compound & space group & system & functional & remark & E_surf [J/m2] \\
\hline
AlCa₂GaIr₂(001) slab & C2/c & 6.2 Å thin film & HSE06 & doubtful: it includes the strain energy of another functional's geometry & 1.2 \\